First-principles data

With LAK on r2SCAN geometries, we obtain for an O atom (bonded to 1 In, 1 Ga and 1 Zn; 2.87 Å from the defect) at interstitial H (charge -1; as a hydroxyl; nearest metals Ga at 2.4 Å, Zn at 2.6 Å, In at 2.9 Å, Zn at 3.0 Å and Zn at 3.0 Å) in In-Ga-Zn oxide (amorphous, 1:3:2 metal atomic ratio) (remark: such values missed their lab check; a learned potential made the glass; metals trap two of the electrons, and in HSE06 such forms are almost never as stable as charge +1; includes a lasting rearrangement of the glass) a quadrupole coupling C_Q of ¹⁷O of 2.40 MHz.

Calculations on a free-standing (011) film of 8 cation layers cut from polar orthorhombic (Pca21) ZrO2 (polar axis c, with 2 × (OH⁻ added on the positive face and H⁺ added on the negative face) per 38 Å² cell) with LDA on r2SCAN+rVV10 geometries (remark: not checked against measurements; sensitive to the arrangement of H) yield a vacuum level at the polarization's positive face minus that at its negative face of 0.51 eV.

Calculations on the reaction Ru(dmbd)(CO)3 → C9H9O3Ru* + H* (by C-H scission; Ru(dmbd)(CO)3 = tricarbonyl(2,3-dimethylbutadiene)ruthenium) on clean (0001) surface of cobalt (0.84 nm² supercell) with optB88-vdW//r2SCAN+rVV10 (remark: not checked against measurements) yield a reaction energy (from the separated reactants to the adsorbed products) of -2.35 eV.

Calculations on the etch step (*O)SiF3 + H2(g) → *OH + SiHF3(g) (H2 breaking the last Si-O back bond; once the site has reacted with 2 HF) on OH-terminated SiO2(101) (α-cristobalite, single silanols, 4.9 OH nm⁻²) (1.63 nm² surface cell) with HSE06-D3(BJ)//r2SCAN+rVV10 with a ωB97M-V cluster correction (remark: r2SCAN+rVV10 missed its lab check on barriers) yield an activation barrier (from the adsorbed state) of 2.42 eV, a transition-state energy (relative to the separated reactants) of 2.34 eV, a reverse barrier (from the adsorbed products) of 1.39 eV and an overall barrier (largest rise from any state to a later one, desorption included) of 2.42 eV.

With r2SCAN+rVV10, we obtain for the reaction AlCl3 → AlCl2* + Cl* (dissociative adsorption) on pristine amorphous InGaZnO4 (1.16 nm² supercell) (remark: one patch of a glass that a learned potential made; charges from the smooth valence density) a total Bader charge of the atoms that came from the gas (at the transition state) of 0.25 e and a total Bader charge of the atoms that came from the gas (with the products adsorbed) of 0.30 e.

Calculations on B3-type Zn0.67Mg0.33O:Sn with cation-site occupancies of 2.08% Sn and 2.08% compensating vacancies (unstressed, disorder represented by a single Zn30Mg16SnO48 quasirandom cell) with r2SCAN+rVV10 yield a volume per cation site of 23.61 Å³.

Calculations on an In atom (bonded to 5 O at 2.07 to 2.28 Å) (the higher in coupling of 2 such) in In-Ga-Zn oxide (amorphous, 10:1:1 metal atomic ratio) (quenched, defect-free, sample ID 1) with LAK on r2SCAN geometries (remark: such values missed their lab check, which had only other elements; a learned potential made the glass) yield a quadrupole coupling C_Q of ¹¹⁵In of 223 MHz.

Calculations on the reaction NH3* → NH2* + H* on Mo(110) precovered with 7.1 NH per nm² (1.12 nm² cell) with RPBE//rev-vdW-DF2 (remark: not checked against measurements; the layer rearranges into a lower form than its reference; the layer has a lower arrangement that the search missed; the search may have missed a lower arrangement of the layer) yield a reaction energy (each species adsorbed separately) of -0.66 eV.

Calculations on the gas-phase dissociative electron attachment e⁻ + ZnMe(O2CH) → ZnMe⁻ + O2CH with B2GP-PLYP-D3(BJ)//ωB97X-D3(BJ) (remark: not checked against measurements) yield a thermochemical threshold energy at 0 K of 3.99 eV.

Calculations on the etch step (*Si)SiHCl2 + HF(g) + H2O(g) → *SiH + H2O(g) + SiHCl2F(g) (HF breaking the last Si-Si back bond, with H2O as the proton's relay) on Si(111), with one H on each top Si atom (1.15 nm² cell) with rev-vdW-DF2//r2SCAN+rVV10 (remark: r2SCAN+rVV10 missed its lab check on barriers; a lower path may exist) yield an activation barrier (from the adsorbed state) of 1.91 eV, a transition-state energy (relative to the separated reactants) of 1.14 eV and a reverse barrier (from the adsorbed products) of 2.52 eV.

Calculations on B on Si's site next to C on Si's site in 4H-SiC (P63mc) (4H polytype, charge +1, C1 symmetry, local vibrational mode: the 4th highest of 5 found about its light atoms, mostly of atoms other than the defect's C and B, in a phonon gap) with DFT-r2SCAN (remark: the structure may be metastable in r2SCAN; the structure changed as it relaxed; further local modes may be missing) yield a share of the mode's kinetic energy (on a C 1.64 Å from the defect's B) of 0.33, a share of the mode's kinetic energy (on a C 1.63 Å from the defect's B, the higher in share of 2 such) of 0.21, a share of the mode's kinetic energy (on the defect's B) of 0.07 and a share of the mode's kinetic energy (on a C 1.63 Å from the defect's B, the lower in share of 2 such) of 0.04.

With r2SCAN on r2SCAN+rVV10 geometries, we obtain for a free-standing (112) film of 4 cation layers cut from tetragonal (P42/nmc) Hf0.5Zr0.5O2 (indexed on a 3.6 × 3.6 × 5.2 Å cell, Hf and Zr in alternate planes, bare) (remark: not checked against measurements; the film left that phase as it relaxed, and what it became depends on the search) an excess energy per surface area (mean of both faces, relative to the crystal) of 1.460 J/m², an energy relative to the bulk monoclinic (P21/c) phase of 949.3 meV per cation and a magnitude of the difference between its faces' vacuum levels of 0.00 eV.